Computed values

formula	space group	system	method	remark	surface formation energy [J m-2]
TiRu6Si5	Cmmm	(010) surface, 12.4 Å film	hybrid DFT (HSE06)	doubtful: it includes the strain energy of another functional's geometry	1.83